First-principles data

We ran r2SCAN on the (110) surface plane of BaMg$_2$Ag$_3$ [Cmcm, orthorhombic] and found that its r2SCAN-calculated adsorption energy E$_{ads}$ for H$_2$O is -0.70 eV, its r2SCAN-calculated adsorption energy E$_{ads}$ for NH$_3$ is -0.72 eV and its r2SCAN adsorption energy difference (H$_2$O minus NH$_3$) is 0.017 eV.

We ran r2SCAN on W5Re [Cmmm] and found that its atomic volume is 15.7 Å³ per atom.

When LaSn$_2$ [Cmmm, orthorhombic] is calculated with r2SCAN, the crystal density is 7.01 g/cc, the energy above the convex hull of competing phases is 15 meV atom⁻¹, the cohesive energy per atom is 4.20 eV per atom and the N(E$_F$) is 0.44 per eV per atom.

When Ta$_3$Te$_2$ [I4/mmm, tetragonal] is calculated with rev-vdW-DF2, the heat of formation is -0.23 eV per atom.

We ran r2SCAN+rVV10 on Cu$_3$PTe$_4$ [I$\bar{4}$2m, tetragonal] and found that its heat of formation is -0.02 eV per atom.

When chalcopyrite lithium indium telluride is calculated with r2SCAN, the heat of formation is -0.78 eV per atom.

We ran HSE06 on Ra$_2$Ac$_2$O$_5$ [Cmce, orthorhombic] and found that its net spin moment is 0.00 μB/atom.

When the (10$\bar{1}$0) surface plane of hexagonal Laves phase TiFe$_2$ is calculated with RPBE, the DFT (RPBE) adsorption energy for O* is -2.581 eV.

We ran r2SCAN+rVV10, against HSE06's band edges on O vacancy in Ba2HfO4 [I4/mmm] and found that its defect donor level below the conduction band edge is 0.73 eV and its deepest defect level measured from the nearest band edge is 2.10 eV.

We ran HSE06 on Pr$_2$Ti$_2$O$_7$ (praseodymium titanate) [Fd$\bar{3}$m, cubic] (remark: 4f moments left out) and found that its net spin moment is 0.00 μB/atom.

We ran r2SCAN on ZnMn$_2$Se$_4$ [Fd$\bar{3}$m, cubic] and found that its Wulff shape elongation is 1, its equilibrium crystal shape (ECS) flatness is 1, its area-weighted mean surface energy from the Wulff construction is 0.471 J/m², its energy of formation for a particle 5 nanometres in size is -0.689 eV per atom and its Wulff shape sphericity Ψ is 0.96.

When the (10$\bar{1}$0) surface plane of CaCu5-type YFe$_5$ is calculated with r2SCAN (remark: on the YFe side of (10−10), next to Fe and Y), the r²SCAN co-adsorption energy of adjacent CH$_4$ fragments is -0.91 eV.

We ran r2SCAN on Hf$_3$AlN [Cmcm, orthorhombic] and found that its bulk modulus is 163 GPa. Experiment gives Hf3AlN (phase not stated) a bulk modulus of 149 GPa (ceramic).

We ran r2SCAN on Zr$_2$CdSn$_3$ [Pmma, orthorhombic] (spin polarization neglected) and found that its heat of formation is -0.38 eV per atom.

We ran r2SCAN on MoSiB [Cmcm, orthorhombic] and found that its atomic volume is 10.9 Å³ per atom.

We ran r2SCAN on ordered NiGe$_{0.25}$Si$_{0.75}$ [P2$_1$/m, monoclinic] and found that its net spin moment is 0.00 μB/atom.

We ran r2SCAN on the (111) surface of La2ZnFeO6 [C2/m] (remark: on (111), N next to Fe and La, H to O) and found that its r²SCAN co-adsorption energy of adjacent NH$_3$ fragments is -0.20 eV.

When Sn$_3$WO$_6$ [C2/c, monoclinic] is calculated with r2SCAN+rVV10, the shear modulus G is 19 GPa and the elastic modulus (E) is 49 GPa.

When Cu$_{16}$MnMo$_7$O$_{32}$ [P1, triclinic] is calculated with r2SCAN, the crystal density is 5.21 g/cc, the energy above the convex hull of competing phases is 67 meV atom⁻¹ and the cohesive energy per atom is 4.83 eV per atom.

We ran r2SCAN on the (110) surface plane of LiInSi$_2$O$_6$ clinopyroxene and found that its E$_{surf}$ is 0.98 J/m².

We ran r2SCAN on Ca7FeNb8F48 [P-1] and found that its heat of formation is -3.53 eV per atom.

We ran r2SCAN+U on La$_3$YCu$_{28}$O$_{48}$ [Fm$\bar{3}$, cubic] (remark: the magnetic order is undecided) and found that its max. atomic moment is 0.85 μB and its μ$_{0M}$ is 0.00 T.

We ran r2SCAN on NaBa$_3$VO$_6$ [R$\bar{3}$c, rhombohedral] and found that its crystal density is 5.62 g/cc, its energy above the convex hull of competing phases is 60 meV atom⁻¹ and its cohesive energy per atom is 5.38 eV per atom.

When the (111) surface plane of PtGe$_2$ (platinum digermanide) [Fm$\bar{3}$m, cubic] is calculated with r2SCAN, the work function is 4.41 eV.

We ran r2SCAN on CaAg$_6$Si$_2$ [P4/mmm, tetragonal] and found that its atomic volume is 18.4 Å³ per atom.

We ran a fit to the RPA's screening (on r2SCAN's bands) on chalcopyrite BeSnAs$_2$ and found that its reciprocal screening length is 1.21 Å⁻¹.

We ran r2SCAN+rVV10 on Rb3GeSe3 [C2/c] and found that its bulk modulus is 15 GPa.

When the (110) surface plane of chalcopyrite ZnGeSb$_2$ is calculated with r2SCAN (remark: on (110), O next to Ge, H to Sb), the ΔE‡_diss from H$_2$O(g) (r²SCAN) is 0.42 eV, the r2SCAN H$_2$O* dissociation barrier is 1.06 eV, the r2SCAN transition-state energy for H$_2$O dissociation is 0.424 eV and the r²SCAN co-adsorption energy of adjacent H$_2$O fragments is -0.55 eV.

When a silver interstitial (Ag$_{\mathrm{i}}$) in ordered Ga$_{1.75}$Al$_{0.25}$O$_3$ [P$\bar{1}$, triclinic] is calculated with r2SCAN, against HSE06's band edges, the deepest defect level measured from the nearest band edge is 1.07 eV.

We ran RPA, on RPBE's structures on the (001) surface plane of Sc$_3$Ir$_2$Ge$_3$ [Cmcm, orthorhombic] and found that its CO adsorption energy E$_{ads}$ calculated within the random-phase approximation (RPA) is -1.11 eV.

When F as a dilute alloying solute in alpha-titanium silicon carbide is calculated with r2SCAN, the solution energy of F on the C site is -2.66 eV, the solution energy of F on the C site at saturation is 1.96 eV and the ΔV per F-for-C substitution is 0.1 Å³.

We ran r2SCAN on Li$_2$GeS$_3$ (lithium metathiogermanate) [Cmc2$_1$, orthorhombic] and found that its shear modulus G is 14 GPa and its elastic modulus (E) is 36 GPa.